Computed values

| compound | system | theory | distortion energy of the surface on adsorption [eV] | deformation energy of the adsorbate [eV] | interaction energy of the strained adsorbate and surface in the distortion/interaction analysis [eV] | nonlocal vdW term of the adsorption energy [eV] | ΔZPE of adsorption [eV] | maximum harmonic frequency of the adsorbate [cm^-1] |
|---|---|---|---|---|---|---|---|---|
| Cl2 on the bare (101) surface of anatase TiO2 | adsorbed as the whole molecule, 0.86 per square nanometre | r2SCAN+rVV10 | 0.02 | 0.00 | -0.47 | -0.20 | 0.02 | 544 |